At the r²SCAN level, F on O's site next to interstitial H in ZrSiO4 in I41/amd (charge -1, C1 symmetry, local vibrational mode: the 3rd highest of 4, a bend or wag of H across its bond to Si, in a phonon gap) shows a fraction of the mode's kinetic energy localized on the defect's H atom of 0.49, a squared amplitude of the normalized mass-weighted eigenvector on an O atom close to the defect of 0.18, a kinetic energy fraction of the mode localized on a Si neighbor at 1.46 Å from the defect H of 0.16 and a vibration angle of the defect's H atom with respect to the c-axis of 46 deg.